Calculated properties

GGA-PBEsol predicts that the band of the bend of OH bonded to two Hf (the higher in wavenumber of 2 such; 3 modes per cell) at the reacting site before the step O-H* + TaCl5 → O-TaCl4* + HCl on hydroxylated m-HfO2(-111) (2.3 terminal OH and 2.3 μ-OH per nm²) (1.3 nm² cell) (remark: not checked against measurements; rough, from few k-points) has an IR intensity per cell summed over both in-plane directions of 310 km/mol. LAK on r²SCAN geometries predicts that an O atom (bonded to 1 In and 3 Zn; 3.62 Å from the defect) at interstitial H (charge -1; as a hydroxyl; nearest metals Zn at 2.4 Å, Zn at 2.6 Å, Zn at 2.7 Å, Zn at 2.9 Å and Zn at 3.0 Å) in non-crystalline In-Zn oxide of metal composition In:Zn = 1:5 (remark: such values missed their lab check; a learned potential made the glass; it may ionize in a larger cell; metals trap two of the electrons, and in HSE06 such forms are almost never as stable as charge +1) has a ¹⁷O quadrupole coupling C_Q (eQV_zz/h) of 3.08 MHz. harmonic transition-state theory on rev-vdW-DF2 gives the reaction N2H4* → 2 NH2* on Ru(0001) precovered with 1.3 dmpd per nm² (1.59 nm² cell, dmpd: 2,4-dimethylpentadienyl) (remark: this method missed its lab check on clean surfaces' barriers; any barrier to entering the layer is left out) a log10(sr) at 300 °C, with sr the reactive sticking coefficient without blocking by the layer of 0.0. r²SCAN on HSE06 geometries gives substitutional Au in Ge (at the measured lattice, charge -2, spin 1/2, about Cs symmetry, nucleus: Ge with 3 Ge at 2.41 to 2.46 Å and 1 Au at 2.42 Å, 3.89 Å from the atom with the most spin, mean of 2 alike) (remark: sensitive to the k-mesh; the isotropic part lacks core polarization) an isotropic component of the germanium-73 hyperfine tensor of -15.4 MHz and a ⁷³Ge anisotropic hf coupling A_aniso (A∥ = A_iso + 2A_aniso) of -2.22 MHz. PBEsol ΔSCF on r²SCAN+rVV10 geometries gives an F atom (bonded to C; one of 6 alike) of intact adsorbed hexafluoroacetylacetone (enol) on bare Pd(111) (coverage 0.95 per nm²) (remark: its lab check passed, but had no case like this) a BE(F 1s) relative to the Fermi edge with single-line experimental calibration of 686.95 eV. HSE06 hybrid DFT predicts that As on Ge's site next to a vacancy of O in rutile GeO2 (P42/mnm) (charge 0, spin 1/2, about Cs symmetry, nucleus: Ge with 5 O at 1.87 to 1.96 Å, with the most spin) (remark: this charge is never the stable one; the isotropic part lacks core polarization) has a principal HFCC A(⁷³Ge), smallest in magnitude of -702 MHz, a ⁷³Ge principal hyperfine coupling constant of intermediate magnitude of -703 MHz and a germanium-73 hyperfine interaction along the principal axis of strongest coupling of -741 MHz. ωB97X-D3(BJ) gives the activated complex of the gas-phase oxygen transfer RhCl(PF3)2 + N2O → RhOCl(PF3)2 + N2 (singlet path) (remark: spin-contaminated) a r_N–O (breaking bond) of 1.46 angstrom, a Mayer bond order of the breaking N–O bond of 0.78, a r_Rh–O (forming bond) of 1.94 angstrom and a Mayer bond order of the incipient Rh···O bond of 0.70. optB88-vdW//rev-vdW-DF2 gives CH2C(O)CHC(O)O* → CHC(O)CHC(O)O* + H* on Pt(111) (remark: not checked against measurements) a ΔrE for separately adsorbed species of 0.43 eV. HISS predicts that the complex formed by Si substituting for Ga and the Ga vacancy in gallium nitride GaN (net spin 2 μB at charge 0 and 1 μB at charge -1) (remark: the spin is unsure; such barriers missed their lab check, and real ones can be far lower) has an activation barrier for capture of an electron at charge 0, Marcus model of 0.68 eV and a Marcus barrier height for hole trapping at the defect with charge -1 of 0.50 eV. PBEsol ΔSCF on r²SCAN geometries gives a Hf atom (bonded to 1 N at 2.01 Å and 6 O at 2.10 to 2.38 Å; bonded to the added N; 2.9 Å into the orthorhombic Hf0.5Zr0.5O2 from the electrode's outer plane that the polarization points towards) at N on O's site (4.0 Å into the orthorhombic Hf0.5Zr0.5O2 from the electrode's outer plane that the polarization points towards) in a stack of TiN(111)/orthorhombic Hf0.5Zr0.5O2/TiN(111) stack with 5.6 additional O atoms per nm² (remark: atoms' shifts narrowly missed their lab check; one small model of the interface; the oxide has a head-to-head domain wall; without the defect, a final state screened by an electron from the metal, up to 1 eV under the poorly screened one; a final state screened by an electron from the metal, up to 1 eV under the poorly screened one; the frozen core made Hf's shifts 21% too large in test molecules) a Hf 4f core-level shift (CLS) referenced to the same atom in the defect-free cell of -0.13 eV, an initial-state Hf 4f binding energy shift relative to the same atom in the defect-free structure of -0.31 eV and a contribution of final-state screening to the hafnium 4f XPS shift compared with the same atom without the defect of 0.18 eV. r2SCAN meta-GGA gives an O atom (bonded to 3 In; to 4 In without the defect; 2.38 Å from the defect) at an O vacancy (charge +2; the missing O was bonded to 4 In; nearest metals In at 2.1 Å, In at 2.4 Å, In at 2.6 Å, In at 3.1 Å and In at 3.1 Å) in non-crystalline In-Zn oxide of metal composition In:Zn = 5:1 (remark: not checked against measurements; a learned potential made the glass; without the cell's charged background, about 0.2 eV higher per unit of positive charge; with the core hole its sign may differ) an initial-state oxygen 1s core-electron binding energy minus its mean value in the film without defects of 0.20 eV and an initial-state oxygen 1s core-electron binding energy minus that of the same atom without the defect of 0.24 eV. G0W0@ωB97X-D3(BJ)//ωB97X-D3(BJ) predicts that gaseous AlMe2(OEt) (name: ethoxodimethylaluminium) (remark: not checked against measurements) has an IE of occupied level 14, numbered from the top with degenerate levels merged of 30.2 eV. optB88-vdW//rev-vdW-DF2 gives N2H4 on acac-precovered Rh(211) (1.7 acac/nm²) (1.78 nm² cell, acac: acetylacetonate) (remark: the same calculation in rev-vdW-DF2 missed its lab check on clean surfaces; the clean surface's cell may differ in width) a ΔE_ads relative to the clean surface (positive = weaker adsorption) of -0.07 eV. transition-state theory with Eckart tunneling on r²SCAN-D4//ωB97X-D3(BJ) predicts that the gas-phase oxidative-addition pathway from IrCl3 + SiH2Cl2 to Ir(SiH2Cl)Cl4 (remark: the same calculation in ωB97M-V missed its lab check on rates; overstated, as the saddle lies below the reactants; may be far slower at low pressure; strong spin-orbit coupling is left out) has a log10 of the high-pressure-limit rate constant (cm³ molecule⁻¹ s⁻¹) at 100 °C of -12.4, a log10 of the high-pressure-limit rate constant (cm³ molecule⁻¹ s⁻¹) at 200 °C of -13.0, a log10 of the high-pressure-limit rate constant (cm³ molecule⁻¹ s⁻¹) at 300 °C of -13.4 and a log10 of the high-pressure-limit rate constant (cm³ molecule⁻¹ s⁻¹) at 400 °C of -13.6. r²SCAN+rVV10 predicts that the reaction Si-H* + Al2Me6 → Si-Al2Me5* + CH4 (ligand exchange on a hydrogen-ended surface) on Si(100)-(2×1), with one H on each dimer atom (1.18 nm² cell) has an equilibrium length of the product's newly created Al-Si bond of 2.45 angstrom. r2SCAN meta-GGA gives an O atom (bonded to 1 In, 1 Ga and 1 Zn; 3.67 Å from the defect) at an O vacancy holding one H (charge +1; as H on metal; the missing O was bonded to 1 In, 1 Ga and 1 Zn; nearest metals Ga at 1.8 Å, Zn at 1.9 Å, In at 2.3 Å, Ga at 3.2 Å and Ga at 3.5 Å) in amorphous multicomponent oxide with In, Ga and Zn cations in a mole ratio of 3:2:1 (remark: not checked against measurements; a learned potential made the glass; without the cell's charged background, about 0.2 eV higher per unit of positive charge; with the core hole its sign may differ) an initial-state oxygen 1s core-electron binding energy minus its mean value in the film without defects of 0.34 eV and an initial-state oxygen 1s core-electron binding energy minus that of the same atom without the defect of -0.06 eV. r²SCAN on HSE06 geometries predicts that the complex formed by Ge substituting for Y and Zr substituting for Y in cubic Y2O3 (charge +1, spin 1/2, on the Y site with 6 O at a mean 2.28 Å and the Y site with 6 O at a mean 2.28 Å, about C1 symmetry) (remark: this charge is never the stable one) has a total spin population on the Ge atoms of 0.47 electrons, a total spin population on the O atoms of 0.50 electrons, a total spin population on the Y atoms of 0.03 electrons and a total spin population on the Zr atoms of 0.01 electrons. HSE06 hybrid DFT predicts that a Si vacancy with added 2 H near the interface of SiO2 on the polar faces of 4H-SiC (0.7 Å into the 4H-SiC from interface 1, the Si face, (0001), of 4H-SiC against SiO2) (remark: one site in one model; the passivant doesn't stay bonded at the defect; the defect moves or rebonds away from this site; its depth differs with its charge) has a net spin moment, q = +4 of 0.00 μB. r²SCAN+rVV10//rev-vdW-DF2 predicts that HCl(ads) → Cl(ads) + H(ads) on PtSi(011) (Si termination, axes b < a < c) with 7.6 Pt nm⁻² preadsorbed (1.58 nm² cell) (remark: the same calculation in rev-vdW-DF2 missed its lab check on clean surfaces' barriers; the surface itself rearranges; the layer rearranges into a lower form than its reference; the layer has a lower arrangement that the search missed; the saddle has no imaginary mode on a rigid slab) has an Ea of the reverse step, with the products adsorbed apart as the reference of 1.73 eV. HISS gives N substituting for O in corundum (Al2O3) (net spin 1 μB at charge +2 and 0 μB at charge +1) (remark: the spin is unsure; such barriers missed their lab check, and real ones can be far lower) a hole capture barrier Eb (classical, CCD, initial charge state q = +1) of 0.00 eV and a Marcus barrier height for hole trapping at the defect with charge +1 of 0.00 eV. HSE06 on r²SCAN geometries gives an O atom (bonded to 1 In and 2 Ga; 3.43 Å from the defect) at an O vacancy (charge 0; the missing O was bonded to 1 In and 2 Ga; nearest metals Ga at 1.5 Å, Ga at 1.7 Å, In at 2.3 Å, In at 3.5 Å and In at 3.6 Å) in amorphous In-Ga oxide (In:Ga = 1:1) (remark: such values missed their lab check; a learned potential made the glass) a ¹⁷O quadrupole coupling C_Q (eQV_zz/h) of -5.45 MHz. r²SCAN+rVV10//rev-vdW-DF2 gives RhCl3* dissociation to RhCl2* and Cl* on the Al/Rh-terminated RhAl(110) surface at a preadsorbed CH3CH(CH2)CH3 coverage of 3.0 nm⁻² (1.01 nm² cell) (remark: the same calculation in rev-vdW-DF2 missed its lab check on clean surfaces' barriers; the layer rearranges into a higher form than its reference, and a lower one may exist) a transition-state energy referenced to the vapour-phase reactant of -4.81 eV and a transition-state energy relative to that on the clean surface, both referenced to the gas phase of -0.07 eV. PBEsol + Landauer transport predicts that the fcc Ir Σ9 (114)[1-10] symmetrical tilt grain boundary containing S (interstitial, 3.19 solute atoms per nm²) (remark: the same calculation in r2SCAN missed its lab check on pure metals' clean boundaries; a lower structure may exist; the solute changed the boundary's structure; may not be converged) has a solute contribution to the specific grain boundary resistance of 0.131 fΩ m², an ASR (area-specific resistance) of 0.674 fΩ m², a R̄ of 58.2 % and a Landauer conductance per unit area of 0.8633 ×10¹⁵ S/m². rev-vdW-DF2 predicts that CHCHCHCHC adsorbed on η2-CuAl(001) terminated by Al and Cu (axes b < c < a) (remark: this method missed its lab check) has a formation energy w.r.t. CH4(g) + H2(g) of 6.17 eV.